Computed values

Hg<sub>4</sub>Cu<sub>3</sub>Au in No. 123, at the lattice parameters of AuCu<sub>3</sub>Zn<sub>4</sub> by r²SCAN => electronic density of states near the Fermi level (within about 0.2 eV) 0.216 states/eV per atom
MAX-phase GaTi<sub>2</sub>N by PBEsol => phonon contribution to the basal-plane electrical resistivity at 300 K 19.94 uOhm cm, phonon-limited resistivity along the c axis at 300 K 21.14 uOhm cm, EPC constant λ 0.257, mean free path of electrons at 300 K 8.621 nm
MoSe2 in P63mc by LDA => min. optical phonon freq. at Γ (imag. as negative) 31.40 cm⁻¹
SrCuAl3 in Fmm2 by AM05 => electronic density of states near the Fermi level (within about 0.4 eV) 0.386 states/eV per atom